[PBEsol] diffusion of the Si self-interstitial along the coincidence interface of Si-terminated CoSi2(111) with Ti(0001), domain matching at 7:12 surface unit cells, 10.9° twist, Ti carrying strains of -2.2% and -2.2% (remark: the same calculation in r2SCAN missed its lab check; an idealized interface; may depend on the cell's width; metastable, as the host can rebuild around the defect; the defect probably lies lower away from the interface; not relaxed in its magnetic state; the defect's lowest form includes an antisite, and might come apart; the interface was relaxed in a higher electronic state): defect formation energy at the boundary minus that of the same defect in bulk CoSi₂ = -1.22 eV
[RPBE] diffusion of the pair of substitutional Sb and a vacancy on Si sites along the Σ5 (310)[001] symmetric tilt grain boundary in fluorite CoSi2 (remark: not checked against measurements): defect formation energy at the boundary minus that of the same defect in bulk CoSi₂ = -2.02 eV